| Formula | Symmetry | Method | Result |
|---|---|---|---|
| C4H12N2NiO6S2 | P21/c, #14 | r²SCAN+rVV10 | calculated smallest direct gap 3.21 eV |
| intermetallic ZrRhPtGa | I-4m2, #119 | r2SCAN | Zr 4d contribution to N(EF) in states per eV per Zr atom 0.17; Rh 4d contribution to N(EF) in states per eV per Rh atom 0.14; Pt 5d contribution to N(EF) in states per eV per Pt atom 0.084; Ga 4s contribution to N(EF) in states per eV per Ga atom 0.003; Ga 4p contribution to N(EF) in states per eV per Ga atom 0.12 |
| NiRuZnGe (nickel ruthenium zinc germanide) | F-43m, #216 | r2SCAN | average volume per atom 12.7 Å^3/atom |
| adamite (AsHO5Zn2) | - | HSE06 | calculated E_gap 4.18 eV |
| C5H8BrCuF2NO2 | P21/m, #11 | r²SCAN+rVV10 | hole effective mass at 3° from the c* axis 18 m_0 |
| Cs2RbTlF6 (cesium rubidium thallium fluoride) | Fm-3m, #225 | r2SCAN | calculated minimum direct band gap with spin-orbit coupling 4.82 eV |
| intermetallic Pt9GaSn2 | P4/mmm, #123 | r2SCAN | N(EF) 0.41 per eV per atom |
| intermetallic MgTiIr2 | P4/mmm, #123 | r2SCAN | ⟨q_Bader⟩(Mg) 1.62 e; ⟨q_Bader⟩(Ti) 1.63 e; ⟨q_Bader⟩(Ir) -1.62 e |
| Sr3RhAg | P21/c | r2SCAN | N(EF) 0.52 per eV per atom |
| BiSb3Te6 | P21/m | r²SCAN+rVV10 | electric field gradient (EFG) Vzz at bismuth nuclei 13.7 ×10²¹ V/m²; asymmetry parameter η of the Bi EFG tensor 0.56; magnitude of CQ(Bi) 140 MHz; position of the highest-frequency peak in the bismuth NQR spectrum 22.7 MHz |
| Mn3Ge5 (manganese germanide) | P-4n2, #118 | r2SCAN | average volume per atom 15.1 Å^3/atom |
| Fr2NaLaCl6 | Fm-3m | r²SCAN+rVV10 | calculated E_gap 5.36 eV |